We ran HSEsol on fergusonite samarium niobate and found that its magnetic moment is 0.83 μB/atom.